Simulation summary

r2SCAN meta-GGA run on W4MnSi2 (Ima2) finished: calculated band gap = 0.00 eV
DD-r2SCANH with spin-orbit coupling run on Nb1 O5 V1 (No. 8) finished: calculated band gap = 3.22 eV
HSE06 hybrid DFT run on Be1 Li1 P1 (No. 129) finished: calculated band gap = 1.76 eV
r2SCAN meta-GGA run on Sr1 Te2 Zn1 (No. 11) finished: calculated band gap = 1.28 eV
r2SCAN meta-GGA run on Au2GaSi2 (P63/mmc) finished: calculated band gap = 0.00 eV
r2SCAN+rVV10 run on ordered Hg0.5Cd0.5O (No. 51) finished: calculated band gap = 0.00 eV
r2SCAN meta-GGA run on Hf2 Mn5 Mo1 Ta1 (No. 166) finished: calculated band gap = 0.00 eV
r2SCAN+rVV10 run on F1 Mn1 Se3 V1 (No. 12) finished: calculated band gap = 0.00 eV
HSE06 hybrid DFT run on As2 Ba1 Ga1 Li1 O5 Sc2 Sr2 (No. 119) finished: calculated band gap = 1.78 eV
r2SCAN meta-GGA run on B1 Co2 Mn1 (No. 71) finished: calculated band gap = 0.00 eV
r2SCAN+U run on copper(II) titanate (No. 1) finished: calculated band gap = 1.19 eV
r2SCAN meta-GGA run on B4 Sc1 W1 (No. 65) finished: calculated band gap = 0.00 eV